## As1 Cs1 K2 [Fm-3m, No. 225]
r2SCAN results
magnetic moment: 0.00 μB/atom

## In1 Nb1 O3 [Pca21, No. 29]
PET-MAD, harmonic, on a structure that the potential relaxed and DFT didn't results
lowest optical phonon at Γ (negative if imaginary) by a learned potential: 53 cm⁻¹
highest phonon at Γ without the LO shift by a learned potential: 781 cm⁻¹
lowest phonon among the waves that double the cell (negative if imaginary) by a learned potential: 14 cm⁻¹
most imaginary phonon (negative, or 0 if there is none) by a learned potential: 0 cm⁻¹
top of the phonon spectrum by a learned potential: 790 cm⁻¹
mean phonon frequency by a learned potential: 300 cm⁻¹

## Fe1 Rh2 Sn2 Ti2 [R3m, No. 160]
r2SCAN results
density: 8.42 g/cm³
energy above competing phases: 14 meV/atom
cohesive energy: 5.08 eV/atom
states at Fermi level: 0.41 per eV per atom

## HfHO [P-4m2], (001) surface
r2SCAN+rVV10 results
surface energy: 1.86 J/m2

## Ge1 O4 V2 [Fd-3m, No. 227]
r2SCAN results
formation energy: -2.14 eV/atom

## InGaS3 [Pnnm]
r2SCAN+rVV10 results
formation energy: -0.80 eV/atom

## TaFe2As3 [Pmn21]
r2SCAN+rVV10 results
largest atomic moment: 2.37 μB
magnetisation: 0.09 T
size of the spin polarisation at Fermi level: 12 %
lead of parallel spins over the best other order: -119 meV per magnetic atom

## As2 Bi1 Mg3 P1 [P3m1, No. 156]
r2SCAN+rVV10 results
volume: 25.1 Å³/atom